Calculated properties

formula  symmetry  system  functional  remark  result
ordered Ga0.75Al0.25P  P-43m, #215  B(Ga), ordered phase of the alloy  DFT-r2SCAN  -  Q_Bader(B), q = 0 0.56 e
ordered GeSe0.25S0.75  P-1, #2  B(i), ordered phase of the alloy  r²SCAN+rVV10  this charge state isn't settled  Q_Bader(B), q = +3 1.27 e; Q_Bader(B), q = +2 1.21 e; Q_Bader(B), q = +1 0.95 e; Q_Bader(B), q = -2 0.08 e; Q_Bader(B), q = -3 0.00 e